Calculated properties

DyLiTe2 (R-3m) by r2SCAN+rVV10 (remark: 4f moments left out) → magnetic moment 0.00 μB per atom
LaSr12Ba4AsS16 (P-1) by DFT-HSE06 → theoretical min. direct gap 1.66 eV
WTeSe (P21/m) by r2SCAN+rVV10 → atomic volume 23.9 A^3/atom
TiScO (P4/nmm) by DFT-r2SCAN → magnetic moment 0.00 μB per atom
AgBa5Si2O (I4/mcm) by r2SCAN+rVV10 → atomic volume 32.8 A^3/atom
ZnNi4Hf (F-43m) by DFT-r2SCAN → atomic volume 12.4 A^3/atom
Ba3ScTi2O9 (Cmcm) by r2SCAN+U → formation energy per atom -3.35 eV/atom
(20-25) V4TlS8 surface (R3m) by DFT-r2SCAN → surface energy 0.22 J m-2
Ta2RuAu (I4/mmm) by DFT-r2SCAN → density 16.83 g cm⁻³, crystal binding energy relative to isolated atoms 6.60 eV/atom, DOS(EF) 0.677 per eV per atom
(0 0 1) V3Sc2C4 surface (I4/m) by DFT-r2SCAN → surface energy 1.72 J m-2
bixbyite Sc2O3 by G₀W₀@r2SCAN → theoretical electronic energy gap Eg in the G0W0 approximation 6.49 eV [observed: band gap 6.0 eV (approximate)]
KTlLa4O4Te3 (C2/m) by DFT-r2SCAN → formation energy per atom -2.69 eV/atom
(1 3 -1) Al4NiGeO9 surface (Cc) by r2SCAN+U (remark: may be polar) → surface energy 1.81 J m-2
LiY2CuSe4 (Pmc21), (011) surface by DFT-r2SCAN → surface energy 0.43 J m-2
Nb2Nd4Na2K2O13 (C2/c) by DFT-r2SCAN → density 5.13 g cm⁻³, energy relative to competing phases -8 meV per atom
CoAsS (P213) by DFT-r2SCAN → electronic contribution to the dielectric constant from r2SCAN 18.81
(01-12) Al2ZrHfC2N2 surface (R-3m) by DFT-r2SCAN → VBM depth below vacuum 4.69 eV
(01-15) YLa2CsTe4 surface (R-3m) by r2SCAN+rVV10 → surface energy 0.55 J m-2
NaAl5ON5H (C2/m), (100) surface by DFT-r2SCAN → VBM depth below vacuum 2.88 eV
BaFe2P4O14 (P-1) by DFT-HSE06 → magnetic moment 0.00 μB per atom
NiGa2O4 (P4122) by r2SCAN+U → bulk modulus 213 GPa
cubic ZrPbO3 by an optimally tuned hybrid (PBE-based, with a spin-orbit correction) → theoretical difference between the minimum direct gap and the fundamental gap with the optimally tuned hybrid functional 0.00 eV
Sc2Hf2TaSi3 (Cmcm), (011) surface by DFT-PBEsol → surface energy 1.84 J m-2
Ga4NdNaSe8 (Fddd) by r2SCAN+rVV10 → density 5.09 g cm⁻³, energy relative to competing phases 1 meV per atom